Simulation summary

PET-OMat-S (machine-learned potential) gives Sr2GaSe4 (space group P21/c) a bulk modulus B of 31 GPa.